First-principles data

Rb4Ca3Br10 (I4/mmm)
functional: r²SCAN+rVV10
energy offset between the first and second valence bands: 0.00 eV

Ba2MgSeO6 (Fm-3m)
functional: r2SCAN meta-GGA
energy offset between the first and second valence bands: 0.00 eV

tetragonal BaSnP2 (I-42d)
functional: r²SCAN+rVV10
energy offset between the first and second valence bands: 1.19 eV

Fr2NaLuI6 (Fm-3m)
functional: r²SCAN+rVV10
energy offset between the first and second valence bands: 0.00 eV

triclinic C16H28Mg3N2O24 (P-1)
functional: r²SCAN+rVV10
energy offset between the first and second valence bands: 0.01 eV

rhombohedral Rb2BaOsO6 (R-3)
functional: r2SCAN meta-GGA
energy offset between the first and second valence bands: 0.00 eV

cubic potassium hexabromotellurate (Fm-3m)
functional: r²SCAN+rVV10
energy offset between the first and second valence bands: 0.47 eV

monoclinic C5H2F2N2O3 (P21/c)
functional: r²SCAN+rVV10
energy offset between the first and second valence bands: 0.00 eV